Calculations on CsPbIClBr in Pmmm with SevenNet-0 (machine-learned potential) yield a CsPbCl$_{2}$Br–CsPbI$_{2}$Br mixing energy (P4/mmm endmembers as reference) of 5.396 meV per atom.